Simulation summary

4H-SiC, (F_{C}–Be_{Si}) defect complex, ground-state structure at each charge state q by HSE06 (remark: not checked against measurements) → lowest principal value of the elastic dipole (positive if it expands the crystal) (charge -1, Fermi level at the valence band top) -12.5 eV, middle principal value of the elastic dipole (positive if it expands the crystal) (charge -1, Fermi level at the valence band top) 5.2 eV, highest principal value of the elastic dipole (positive if it expands the crystal) (charge -1, Fermi level at the valence band top) 16.5 eV
monoclinic HfO₂, (S_{O}–S_{O}) defect complex, ground-state structure at each charge state q by r2SCAN (remark: not checked against measurements) → lowest principal value of the elastic dipole (positive if it expands the crystal) (charge +2, Fermi level at the valence band top) 1.4 eV, middle principal value of the elastic dipole (positive if it expands the crystal) (charge +2, Fermi level at the valence band top) 13.5 eV, highest principal value of the elastic dipole (positive if it expands the crystal) (charge +2, Fermi level at the valence band top) 32.4 eV
wurtzite GaN (P6₃mc), (Mn_{Ga}–Be_{Ga}) defect complex, ground-state structure at each charge state q by HSE06 (remark: not checked against measurements) → lowest principal value of the elastic dipole (positive if it expands the crystal) (charge -1, Fermi level at the valence band top) -9.5 eV, middle principal value of the elastic dipole (positive if it expands the crystal) (charge -1, Fermi level at the valence band top) -6.6 eV, highest principal value of the elastic dipole (positive if it expands the crystal) (charge -1, Fermi level at the valence band top) -4.8 eV
alpha-quartz SiO₂, (Cuᵢ–Hf_{Si}) defect complex, ground-state structure at each charge state q by HSE06 (remark: the supercell may bias an open shell's anisotropy; not checked against measurements) → lowest principal value of the elastic dipole (positive if it expands the crystal) (charge +2, Fermi level at the valence band top) -3.4 eV, middle principal value of the elastic dipole (positive if it expands the crystal) (charge +2, Fermi level at the valence band top) 0.6 eV, highest principal value of the elastic dipole (positive if it expands the crystal) (charge +2, Fermi level at the valence band top) 10.9 eV
α-Al₂O₃ (R-3c), (Ge_{Al}–Ge_{Al}) defect complex, ground-state structure at each charge state q by HSE06 (remark: the pair may not be bound; not checked against measurements) → lowest principal value of the elastic dipole (positive if it expands the crystal) (charge +2, Fermi level at the valence band top) 0.8 eV, middle principal value of the elastic dipole (positive if it expands the crystal) (charge +2, Fermi level at the valence band top) 1.1 eV, highest principal value of the elastic dipole (positive if it expands the crystal) (charge +2, Fermi level at the valence band top) 16.4 eV